parallel-stacked bilayer WSe2 in AbA BcB registry (vertical pressure Pz = 2 GPa, site labels in bottom-up order, uppercase anions) was studied in r²SCAN+rVV10 (remark: not checked against measurements), where its sheet density of electrons donated by the lower layer to the upper layer equals 2.37 ×10¹² cm⁻².
a parallel bilayer of WS2 in AbA BcB stacking (at -2% biaxial strain, sites lettered from the bottom, anions in capitals) was studied in r²SCAN+rVV10 (remark: not checked against measurements), where its sheet density of electrons donated by the lower layer to the upper layer equals 1.43 ×10¹² cm⁻².